First-principles data

RPBE predicts that CsTlBr₃ (space group Pm-3m, no. 221) has a theoretical bandgap of 0.00 eV. LDA+U predicts that a sheet of GeCrTe3 (space group R-3) (2 layers) has a theoretical bandgap of 0.25 eV. Experimentally, bulk GeCrTe3 (R-3) has a band gap of 0.6 eV (indirect, approximate). PBEsol predicts that the (100) Rh₂Sn surface (space group Pnma, no. 62) (5.5 Å thick film) has a work function of 4.35 eV. PBEsol predicts that BaCaZr2O6 (space group P4/mmm) has a mean atomic volume of 14.2 Å³/atom. PBE+D3(BJ) predicts that HfTiSe₂Te₂ (space group P2/m, no. 10) has a mean layer spacing of 6.292 angstrom. r2SCAN+D3(BJ)-ATM gives Si3GeO8 (space group P1) a mean atomic volume of 17.2 Å³/atom. PBE0@PBE predicts that the (11-20) 2H-gallium arsenide surface (8.1 Å thick film) has a CBM depth below vacuum of 3.15 eV. As measured, GaAs (cubic, F-43m) has an electron affinity of 4.07 eV. PBEsol predicts that IrCo6 (space group R-3) (remark: without LO-TO splitting) has a top zone-centre optical mode of 251 cm⁻¹.